DFT results

## tetragonal Al4 As1 N1 P2 in P-4m2
LDA results
single-crystal elastic constant C33: 127.5 GPa
single-crystal elastic constant C44: 64.38 GPa
νH: 0.273
Vickers hardness (empirical model): 8.052 GPa
longitudinal sound speed in the polycrystalline material: 7.445 km/s
isotropic aggregate VS: 4.159 km/s

## trigonal In1 La1 Sr1 Zn3 in P3m1
HSE06 results
single-crystal elastic constant C33: 53.44 GPa
single-crystal elastic constant C44: 18.96 GPa
νH: 0.247
longitudinal sound speed in the polycrystalline material: 3.634 km/s
isotropic aggregate VS: 2.105 km/s
Debye temperature ΘD from the average sound velocity: 234.0 K

## rhombohedral Al3 Mo1 Sc2 in R-3m
GGA-PBEsol results
single-crystal elastic constant C33: 229.0 GPa
single-crystal elastic constant C44: 77.70 GPa
νH: 0.243
longitudinal sound speed in the polycrystalline material: 6.991 km/s
isotropic aggregate VS: 4.071 km/s
Debye temperature ΘD from the average sound velocity: 515.5 K

## SrMgPt2Al in I-4m2
GGA-PBEsol results
single-crystal elastic constant C33: 146.2 GPa
single-crystal elastic constant C44: 31.49 GPa
νH: 0.352
longitudinal sound speed in the polycrystalline material: 3.891 km/s
isotropic aggregate VS: 1.857 km/s
Debye temperature ΘD from the average sound velocity: 228.3 K

## hexagonal B1 Ga1 Ta2 in P63/mmc
GGA-PBEsol results
single-crystal elastic constant C33: 293.8 GPa
single-crystal elastic constant C44: 150.4 GPa
νH: 0.241
longitudinal sound speed in the polycrystalline material: 5.255 km/s
isotropic aggregate VS: 3.071 km/s
Debye temperature ΘD from the average sound velocity: 414.5 K

## tetragonal As1 Ga1 S4 in I-4
GGA-PBEsol results
single-crystal elastic constant C33: 41.02 GPa
single-crystal elastic constant C44: 23.84 GPa
νH: 0.222
longitudinal sound speed in the polycrystalline material: 3.432 km/s
isotropic aggregate VS: 2.051 km/s
Debye temperature ΘD from the average sound velocity: 236.8 K

## hexagonal C1 In1 Ti1 V1 in P63mc
GGA-PBEsol results
single-crystal elastic constant C33: 262.3 GPa
single-crystal elastic constant C44: 104.8 GPa
νH: 0.225
longitudinal sound speed in the polycrystalline material: 6.287 km/s
isotropic aggregate VS: 3.747 km/s
Debye temperature ΘD from the average sound velocity: 514.8 K

## LaRuCuB2 in I-4m2
GGA-PBEsol results
single-crystal elastic constant C33: 163.5 GPa
single-crystal elastic constant C44: 66.14 GPa
direction-averaged ωp: 4.213 eV
intraband plasma frequency ωp (E ∥ ab): 3.718 eV
ħω_p,c: 5.060 eV
product of resistivity and electron mean free path, averaged over directions: 13.28 10⁻¹⁶ Ω m²